DFT results

Crystal  Case  Theory  Remark  Insertion energy (from the gas phase, negative when bound) [eV]
Si40C44H60 model of a-SiC:H at 42 at% H  one Cl2 molecule, at one cell's lowest site, centred 2.17 Å from the nearest atom of the undisturbed glass, closest contact Cl to H 1.90 Å  r2SCAN on r2SCAN+rVV10 geometries  not checked against measurements; the glass is a bond-switching model; for the intact gas, which may also react with the glass  0.22